1. clean (110) surface of tungsten, MoCl5 adsorbed on a full inhibitor layer of 1-hexene (bound by BuCHCH2 → C6H11* + ½ H2; 3.4 per nm²), simulation cell cross-section 1.48 nm²: r2SCAN+rVV10 (remark: it binds more strongly between the inhibitors; the adsorbed precursor is ionized, so this holds only at about one per cell) nearest-neighbour distance from the molecule's Cl to inhibitor H 2.48 Å, h(Mo) of the precursor above the uppermost heavy atom of the unperturbed layer 0.1 Å, net molecular charge in the adsorbed state (Bader partitioning) -0.87 e
2. OH-terminated amorphous SiO2 (4.1 OH nm⁻²), WCl5 adsorbed on a full inhibitor layer of (dimethylamino)trimethylsilane (bound by SiMe3(NMe2) + H* → SiC3H9* + C2H7N; 2.8 per nm²), simulation cell cross-section 1.45 nm²: r2SCAN+rVV10 (remark: one patch of a glass that a learned potential made; the slab has a lower form) nearest-neighbour distance from the molecule's Cl to inhibitor H 2.74 Å, h(W) of the precursor above the uppermost heavy atom of the unperturbed layer 1.0 Å, net molecular charge in the adsorbed state (Bader partitioning) 0.00 e